DFT results

crystal & case & functional & remark & smallest-magnitude principal value of the ⁷⁵As hyperfine tensor [MHz] & ⁷⁵As principal hyperfine coupling constant of intermediate magnitude [MHz] & ⁷⁵As hyperfine principal component A$_{zz}$ (largest in magnitude) [MHz] \\
\hline
cubic gallium arsenide & defect pair of interstitial hydrogen and a vacancy on the gallium sublattice, charge -1, spin 1/2, about Cs symmetry, nucleus: As with 4 Ga at 2.45 to 2.47 Å, 4.15 Å from the atom with the most spin, mean of 2 alike & HSE & probably depends on the cell's size; the isotropic part lacks core polarization; in a test radical the isotropic part was over 25% off the all-electron value & -3.83 & -4.00 & 23.7 \\